Computed values

| crystal | case | functional | remark | As–Se distance for the scissile bond (attacked to departing atom) [Å] | distance from the molecule-derived O to the attacked As site [Å] | O–H distance (O from the molecule, H the transferred atom) [Å] | r(leaving Se···transferred H) [Å] |
|---|---|---|---|---|---|---|---|
| amorphous As2Se3 | reaction As-Se + H2O → As-OH + H-Se of one molecule with one As-Se bond, at one 2.43 Å bond picked as typical, with the attacked As bonded to 3 Se, and the leaving Se to 2 As at an angle of 98° to the bond, with the molecule beside it, before it reacts | r²SCAN+rVV10 | a learned potential made the glass | 2.46 | 4.09 | 0.97 | 3.52 |